Pd6Au5Ge (space group Immm) / r2SCAN, from the optical spectrum / plasma frequency ω_p of the free electrons 5.01 eV
Pt2MnAl (space group I4/mmm, No. 139) / r²SCAN / volumetric mass density 13.37 g/cm³ / energy relative to competing phases 54 meV atom⁻¹ / cohesive energy 5.42 eV/atom / electronic density of states at the Fermi level N(E_F) 0.25 per eV per atom